orthorhombic LaNi₂SbAs (Cmcm) by PBEsol -> lowest zone-center optical phonon frequency (negative if imaginary) -46.32 cm^-1
rhombohedral Cd₄HgSeTe₄ (R3m) by Stillinger-Weber (force field) -> lowest zone-center optical phonon frequency (negative if imaginary) 27.69 cm^-1
tetragonal LaLuZrGa₂ (I-4m2), pressure: 4 GPa by r²SCAN -> lowest zone-center optical phonon frequency (negative if imaginary) 83.10 cm^-1
HfRuRhGa (F-43m), +3% biaxial strain in the (001) plane by HSE06 -> lowest zone-center optical phonon frequency (negative if imaginary) 155.4 cm^-1
tetragonal RbNaMg₂Sb₂ (P4mm) by PET-OMat-S (machine-learned potential) -> lowest zone-center optical phonon frequency (negative if imaginary) 59.29 cm^-1
sinoite (Si₂N₂O), (100) plane strained biaxially by +1.6% by PBEsol -> lowest zone-center optical phonon frequency (negative if imaginary) 157.5 cm^-1, direction-averaged lattice contribution to the thermal conductivity at 300 K 72.37 W m-1 K-1, direction-averaged lattice contribution to the thermal conductivity at 300 K with every element isotopically pure 73.47 W m-1 K-1
tetragonal YAl₃N₄ (I-42m) by PBEsol -> lowest zone-center optical phonon frequency (negative if imaginary) 233.6 cm^-1, average high-frequency dielectric constant 5.677, polarization-averaged long-wavelength refractive index 2.383, Δn (ne − no) 0.018
cubic Ca₂AgCd (Fm-3m) by LDA -> lowest zone-center optical phonon frequency (negative if imaginary) 80.08 cm^-1
tetragonal LiO (P4₂/mnm), (001) plane strained biaxially by -2% by PBEsol -> lowest zone-center optical phonon frequency (negative if imaginary) 86.60 cm^-1
monoclinic BeCuGaS₃ (Cm) by PBEsol -> lowest zone-center optical phonon frequency (negative if imaginary) 88.11 cm^-1, average high-frequency dielectric constant 7.363, polarization-averaged long-wavelength refractive index 2.713
tetragonal Y₄Au₃Zn (P4/mmm) by PBEsol -> lowest zone-center optical phonon frequency (negative if imaginary) 42.77 cm^-1
cubic perovskite YAlO₃ (Pm-3m) by PBEsol -> lowest zone-center optical phonon frequency (negative if imaginary) -83.92 cm^-1
tetragonal ZnCdO₂ (P4/mmm), under uniaxial strain of +1.2% in the [001] direction by PBEsol+U -> lowest zone-center optical phonon frequency (negative if imaginary) -190.7 cm^-1
Cu5Al (Cmmm) by MACE-MPA-0 (machine-learned potential) -> lowest zone-center optical phonon frequency (negative if imaginary) 141.2 cm^-1
WCo2B4 (Immm) by PET-OMat-S (machine-learned potential) -> lowest zone-center optical phonon frequency (negative if imaginary) 140.4 cm^-1
orthorhombic HgSe (Pnma), (100) plane strained biaxially by -0.75% by PET-OMAD-S+D3(BJ) (machine-learned potential) (remark: doubtful: it relaxed to a cell whose proportions differ from the given one's by over 8%) -> lowest zone-center optical phonon frequency (negative if imaginary) 21.56 cm^-1